Ba2ZrPtO6 (Fm-3m) was studied in HSE06, where its calculated lowest direct band-gap energy E<sub>dir</sub> equals 3.303 eV.
Au<sub>9</sub>InSb<sub>2</sub> (No. 164) was studied in rVV10, where its ΔH<sub>f</sub> equals 0.0 eV per atom.
SnGe<sub>9</sub> (No. 8) was studied in r2SCAN, where its lowest optical-branch frequency at the BZ center (negative for an imaginary mode) equals 59.21 cm⁻¹.
CdZn3Se3Te (P3m1) (+1.5% uniaxial strain along [11-20], other dimensions held) was studied in r2SCAN, where its lowest optical-branch frequency at the BZ center (negative for an imaginary mode) equals 28.41 cm⁻¹.